First-principles data

[rev-vdW-DF2] solid Sn(C9H15N2Si)Cl3 (C9H15N2Si has SMILES Cc1cccc([N-][Si](C)(C)C)n1), 4 formula units per primitive cell of the P-1 molecular crystal: Sn-Cl bond length (avg.) = 2.378 angstrom, Sn-N bond length (avg.) = 2.179 angstrom, closest approach of chlorine and carbon atoms in different molecules = 3.38 angstrom, closest approach of chlorine and hydrogen atoms in different molecules = 2.84 angstrom, shortest nonbonded H...H distance between molecules = 2.27 angstrom, closest approach of tin and chlorine atoms in different molecules = 3.90 angstrom